## CaMgLa2 in P4/mmm
DFT (PBEsol) results
lowest optical phonon at the zone centre (negative if imaginary): 70.95 cm⁻¹

## V5Ru6Zn in Cmmm
hybrid DFT (HSE06) results
density of states within about 0.4 eV of the Fermi level: 0.770 states/eV per atom

## Ti3Pd5 in P4/mmm
optB88-vdW results
density of states within about 0.4 eV of the Fermi level: 0.781 states/eV per atom

## rhombohedral Bi2Se3 in R-3m, tantalum dopant on a bismuth site, 1-in-14 replacement
r²SCAN+rVV10 results
remark: doubtful
substitution energy: 0.22 eV

## SrPd2Si2 in I4/mmm, (100) slab, 6.4 Å thick
r²SCAN+SOC results
density of states within about 0.2 eV of the Fermi level: 0.447 states/eV per atom

## BaPtSi3 in I4mm, (100) slab, 11.0 Å thick
r²SCAN+SOC results
density of states within about 0.2 eV of the Fermi level: 0.394 states/eV per atom

## SrPtAgGa2 in P4/nmm
PET-OMat-S (machine-learned potential) results
remark: without LO-TO splitting
highest zone-center phonon: 182 cm⁻¹

## RbIO2F2 in Pca21
r²SCAN+rVV10 results
calculated smallest direct gap: 4.623 eV

## antifluorite Rb2O, (110) slab, 4.7 Å thick
DFT (r2SCAN) results
surface energy: 0.25 J/m²

## CdZn4SeTe4 in Imm2
DFT (r2SCAN) results
formation energy: -0.61 eV per atom

## Cs2LiAgBrCl3 in Pmm2
DFT (PBEsol) results
remark: doubtful: the cell and its end members may not have kept one structure
energy of mixing from Cs2LiAgBr4 and Cs2LiAgCl4 in the P4mm structure: 5.282 meV/atom

## Y3SbO6 in R-3
DFT (r2SCAN) results
electron effective mass: 2.79 electron masses